When the reaction Ru(chd)(CO)2* + H2 → RuH(CO)2(chd·H)* (and then RuC8H10O2 leaves to the gas) on amorphous HfO2 with 6.7 OH/nm² after Ru(chd)(CO)3 → Ru(chd)(CO)2* + CO (1.19 nm² surface unit cell) is calculated with HSE06-D3(BJ)//r2SCAN+rVV10 (remark: not checked against measurements; a higher saddle may lie on the way; a lower path may exist; one patch of a glass that a learned potential made), the activation barrier (from the adsorbed state) is 0.81 eV and the transition-state energy (relative to the separated reactants) is 0.68 eV. When bis(ethylcyclopentadienyl)ruthenium adsorbed on a full inhibitor layer of 1,3-diisopropylimidazol-2-ylidene (bound by IiPr → IiPr*; 1.3 per nm²) on bare Cu(111) slab (1.48 nm² surface unit cell) is calculated with transition-state theory on optB88-vdW//r2SCAN+rVV10 (remark: not checked against measurements; with estimated vibrations), the Arrhenius activation energy of molecular desorption (250 °C) is 0.87 eV, the log10 of the rate constant of molecular desorption in s⁻¹ (150 °C) is 7.8, the log10 of the rate constant of molecular desorption in s⁻¹ (250 °C) is 9.8 and the log10 of the rate constant of molecular desorption in s⁻¹ (350 °C) is 11.2. When the reaction MoCl5 → MoCl4* + Cl* at a full inhibitor layer of acetone (bound by acetone → C3H5O* + ½ H2; 3.4 per nm²) on bare TiN(100) (1.78 nm² cell, gas at 10 Pa) is calculated with transition-state theory on optB88-vdW//r2SCAN+rVV10 (remark: not checked against measurements; from a constrained structure, not a true saddle; with estimated vibrations), the log10 of the reverse rate constant in s⁻¹ (400 °C) is 9.5 and the log10 of the reaction probability per collision (400 °C) is 0.0. When RuO4 adsorbed on a full inhibitor layer of 1-hexyne (bound by BuCCH → C6H9* + ½ H2; 6.3 per nm²) on bare Ru(0001) slab (1.57 nm² surface unit cell) is calculated with transition-state theory on r2SCAN+rVV10 (remark: not checked against measurements; the adsorbed precursor is ionized, so this holds only at about one per cell; with estimated vibrations), the Arrhenius activation energy of molecular desorption (250 °C) is 0.71 eV, the log10 of the prefactor of molecular desorption in s⁻¹ (250 °C) is 15.4, the log10 of the rate constant of molecular desorption in s⁻¹ (150 °C) is 6.9, the log10 of the rate constant of molecular desorption in s⁻¹ (250 °C) is 8.6 and the log10 of the rate constant of molecular desorption in s⁻¹ (350 °C) is 9.6. When the reaction MoCl5 → MoCl5* (between the inhibitors) at a full inhibitor layer of FC6H4NH2 (bound by FC6H4NH2 → C6H5NF* + ½ H2; 2.7 per nm²) on bare W(110) slab (at a gas pressure of 10 Pa, in a 1.48 nm² simulation cell) is calculated with transition-state theory on rev-vdW-DF2//r2SCAN+rVV10 (remark: not checked against measurements; each molecule is taken to wait as the bound ion; from a constrained structure, not a true saddle; its electronic state is in doubt; the inhibitors move aside, over an unknown barrier; the top may be a constrained point on the way into the layer; with estimated vibrations), the log10 of the reverse rate constant in s⁻¹ (400 °C) is -12.5. When the reaction [C8H17O3P]H* + Hf(NMe2)4 → [C8H17O3P]Hf(NMe2)3* + HNMe2 (Hf(NMe2)4 = tetrakis(dimethylamido)hafnium) at a full inhibitor layer of octylphosphonic acid (bound by OctPO3H2 + OH* → PC8H18O3* + H2O; 4.1 per nm²) on amorphous SiO2 with 4.1 OH per nm² (1.45 nm² cell) is calculated with r2SCAN+rVV10 (remark: not checked against measurements; a product has no bond to the surface, and might desorb; one patch of a glass that a learned potential made; the slab has a lower form), the reaction energy (from the separated reactants to the adsorbed products) is 0.90 eV.